Calculated properties

[evGW0@r²SCAN] HfSnS4 in P3m1, +0.75% biaxial strain in the (0001) plane: calculated bandgap energy = 2.31 eV
[r2SCAN] SnGe7Si4 in P1, +1.6% biaxial strain in the (001) plane, other dimensions held: calculated bandgap energy = 0.28 eV
[HISS] Ga2In3N5 in R3m, rhombohedral: calculated bandgap energy = 1.74 eV
[HSEsol] HfSn3Se8 in P-3m1: calculated bandgap energy = 0.77 eV